Task: estimate the PBEsol result for platinum on the tantalum site in KTO [Pm3̄m] (1 in 7).
Answer: substitution energy 9.7 eV

Task: estimate the r²SCAN result for germanium on the lead site (6-fold site) in Pb₂Pd₃Se₂ [R3̄m] (1 in 8).
Answer: substitution energy 1.0 eV

Task: estimate the r²SCAN result for phosphorus on the copper site (site 2 of 2) in famatinite-type AsCu₃Se₄ (1 in 12).
Answer: substitution energy 2.0 eV

Q: What does r2SCAN+SOC give for La substituting for Ba in Ba2Nb5O9 [P4/mmm] (1 in 4) (remark: doubtful: it includes the strain energy of another functional's geometry)?
A: The substitution energy is 0.4 eV.

Task: estimate the HSE06 result for titanium on the germanium site in germanium diselenide [I4̄2d] (1 in 16) (remark: doubtful: it includes the strain energy of another functional's geometry).
Answer: substitution energy -1.9 eV

Task: estimate the PET-OMat-S (machine-learned potential) result for Pb substituting for Sb in Zr5TaSb2 [C2/c] (1 in 8).
Answer: substitution energy 1.2 eV

Q: What does PBEsol+D3 give for bromine on the tellurium site (site 2 of 4) in HgTe₆Zn₅ [R3] (1 in 12) (remark: doubtful)?
A: The substitution energy is 0.7 eV.

Task: estimate the r2SCAN+D3(BJ)-ATM result for gallium on the lithium site in ilmenite-type lithium niobate (1 in 8).
Answer: substitution energy 4.0 eV

Task: estimate the PBEsol result for magnesium on the indium site in Au₂InPd [I4̄m2] (1 in 8).
Answer: substitution energy -0.9 eV

Task: estimate the PBEsol result for platinum on the gold site (site 1 of 2) in Au₄Ba₈Rh [R3̄m] (1 in 8).
Answer: substitution energy 0.1 eV

Q: What does PBEsol give for lead on the tin site in ordered Si₀.₅Ge₀.₃₇₅Sn₀.₁₂₅ [C2] (1 in 6)?
A: The substitution energy is 0.8 eV.

Q: What does PBEsol give for antimony on the arsenic site in As₂NRu₂Sr₂ [C2/m] (1 in 8)?
A: The substitution energy is 0.7 eV.

Q: What does rev-vdW-DF2 give for Al substituting for Nb in Nb [Im-3m] (1 in 32) (remark: doubtful: it includes the strain energy of another functional's geometry)?
A: The substitution energy is -0.8 eV.

Task: estimate the HSE06 result for Te substituting for Cl in Ag2ClF2 [Fddd] (1 in 6) (remark: doubtful: the cells may differ in a second way, such as a distortion that only some of them made, so their differences needn't come from the stated change).
Answer: substitution energy 0.4 eV

Q: What does HSE06 give for phosphorus on the carbon site (site 2 of 3) in C₅Ti₄W₄ [R3m] (1 in 10)?
A: The substitution energy is 2.0 eV.

Q: What does HSE06 give for Ga substituting for Al (5-fold site) in Ba2In5Al3 [C222] (1 in 9)?
A: The substitution energy is -0.2 eV.

Task: estimate the r2SCAN+rVV10 result for Cd substituting for Al (next to 6 Al, 2 Nb and 4 Ti) in Ti4NbAl5 [Cm] (1 in 15) (remark: doubtful: it includes the strain energy of another functional's geometry).
Answer: substitution energy 1.0 eV

Task: estimate the MACE-MPA-0 (machine-learned potential) result for phosphorus on the tellurium site (next to 1 Cd and 3 Zn) in Cd₃HgTe₆Zn₂ [Pm] (1 in 12).
Answer: substitution energy 1.0 eV

Q: What does GAM give for O substituting for N (site 1 of 3) in ZrNb5N6 [P-6m2] (1 in 24) (remark: doubtful: it includes the strain energy of another functional's geometry)?
A: The substitution energy is -1.4 eV.

Q: What does SCAN give for sodium on the magnesium site (site 2 of 2) in BiMgO₃ [R3] (1 in 8) (remark: doubtful: it includes the strain energy of another functional's geometry)?
A: The substitution energy is 3.5 eV.

Task: estimate the rVV10 result for bismuth on the selenium site (site 2 of 4) in Mo₃Se₄Te₄Ti [P3m1] (1 in 12).
Answer: substitution energy 1.6 eV

Task: estimate the PET-OMat-S (machine-learned potential) result for germanium on the bismuth site in BiClO₂Pb [P2₁/m] (1 in 8).
Answer: substitution energy 0.7 eV

Q: What does PBEsol give for germanium on the silicon site in CaGaLaSi [Amm2] (1 in 7)?
A: The substitution energy is -0.3 eV.

Task: estimate the PET-OMAD-S (machine-learned potential) result for chlorine on the tellurium site (site 4 of 4) in ordered Hg₀.₃₇₅Zn₀.₆₂₅S₀.₅Te₀.₅ [Pm] (1 in 8).
Answer: substitution energy -0.4 eV

Task: estimate the r²SCAN result for S substituting for P in Y8GeP3Se4 [R-3m] (1 in 6).
Answer: substitution energy -0.6 eV

Q: What does r²SCAN give for Ag substituting for Zn (site 2 of 2) in beta-ZnP2 [P21/c] (1 in 16) (remark: doubtful)?
A: The substitution energy is 1.3 eV.

Task: estimate the r²SCAN result for antimony on the tin site in Sn₂Ta₅V [P4̄m2] (1 in 8).
Answer: substitution energy -0.4 eV

Q: What does r2SCAN+rVV10 give for Fe substituting for Mo (site 2 of 3) in WMo3S2Se6 [Pmm2] (1 in 6)?
A: The substitution energy is 2.9 eV.

Task: estimate the LDA result for carbon on the germanium site (site 1 of 5) in Ge₅Si₂Sn₅ [P3m1] (1 in 15).
Answer: substitution energy 2.3 eV

Task: estimate the r2SCAN+rVV10 result for sulfur on the oxygen site (4-fold site) in BaO₈P₂Si [C2/m] (1 in 24).
Answer: substitution energy 3.5 eV

Q: What does PET-OMAD-S (machine-learned potential) give for thallium on the indium site in AgCuGaInSe₄ [I4̄] (1 in 4)?
A: The substitution energy is 0.8 eV.

Task: estimate the BEEF-vdW result for Ge substituting for As (site 1 of 2) in InGa5P3As3 [Pmm2] (1 in 6).
Answer: substitution energy 1.2 eV